Simulation summary

With r2SCAN+rVV10 with HSE06 band edges, we obtain for HoTl (110) on CaF2 (111), fit 4 (remark: this method failed a lab check: a barrier's change between two metals on one substrate; 4f levels left out) an n-SBH of 2.25 eV and a p-SBH of 7.24 eV.

With r2SCAN, we obtain for Ti4Ni2O (R3m) a bulk elastic modulus of 175 GPa.

Calculations on CaF2 (110) deposited on Si3Ge (112) [diamond structure (110)] with r2SCAN+rVV10 with HSE06 band edges yield a valence band offset of CaF2 with respect to Si3Ge of -6.83 eV and a conduction band offset of CaF2 with respect to Si3Ge of 1.84 eV.

Calculations on the HgxZn1−xTe (x = 0.6875)–Zn0.125Cd0.875Se0.375Te0.625 heterointerface, (001) orientation, at the in-plane lattice constant of CdTe with HSE06 with spin–orbit coupling yield a conduction band offset of Zn0.125Cd0.875Se0.375Te0.625 with respect to Hg0.6875Zn0.3125Te of 0.427 eV, a valence band offset of Hg0.6875Zn0.3125Te with respect to Zn0.125Cd0.875Se0.375Te0.625 of 0.457 eV, a calculated energy gap of Hg0.6875Zn0.3125Te of 0.176 eV and a calculated energy gap of Zn0.125Cd0.875Se0.375Te0.625 of 1.06 eV.

Calculations on an AuSr/amorphous ZrO2 stack with r2SCAN (remark: a learned potential made the glass; this method failed a lab check: effective work function on HfO₂) yield a gate electrode EWF of 3.57 eV.

Calculations on monolayer SnSe2 stacked on monolayer HfNBr with r2SCAN+rVV10 with HSE06 band edges (remark: this method failed a lab check: barrier for holes) yield a valence band offset of HfNBr with respect to SnSe2 of -0.484 eV.

With r2SCAN+rVV10 with HSE06 band edges, we obtain for KAlF4 (001) deposited on ScNbO4 (110), fit 2 a valence band offset of KAlF4 with respect to ScNbO4 of -2.23 eV and a conduction band offset of KAlF4 with respect to ScNbO4 of 2.33 eV.

Calculations on YGe3 (010) on NaMgAs (001) with r2SCAN+rVV10 with HSE06 band edges (remark: this method failed a lab check: a barrier's change between two metals on one substrate) yield an n-SBH of 1.24 eV and a p-SBH of 0.520 eV.

With r2SCAN+rVV10 with HSE06 band edges, we obtain for P-3m1 MgCl2(0001) on R-3 ScCl3(0001) a valence band offset of MgCl2 with respect to ScCl3 of -0.0999 eV and a conduction band offset of MgCl2 with respect to ScCl3 of 1.75 eV.

Calculations on Sc3Bi (Pm-3m) with r2SCAN+rVV10 yield a bulk elastic modulus of 67 GPa.

Calculations on a film of TbMg (100) on Cu (100) with r2SCAN+rVV10 yield a work of separation of 2.73 J/m^2, a shortest interatomic distance across the interface of 2.60 Å and a work function difference (TbMg minus Cu) of -1.66 eV.

Calculations on a film of NdPt2 (110) on GaP (110) with r2SCAN+rVV10 yield a shortest interatomic distance across the interface of 2.33 Å and an interfacial dipole of -1.30 eV.